DFT results

According to HSE, Hf on Al's site in Ga3AlP4 in P-43m (an ordered alloy) has a distance from the Hf atom to its nearest neighbour, P (charge +1) of 2.50 Å, a displacement of the Hf atom from the lattice site (charge +1) of 0.02 Å, a distance from the Hf atom to its nearest neighbour, P (charge 0) of 2.51 Å, a displacement of the Hf atom from the lattice site (charge 0) of 0.00 Å, a distance from the Hf atom to its nearest neighbour, P (charge -1) of 2.50 Å and a displacement of the Hf atom from the lattice site (charge -1) of 0.02 Å.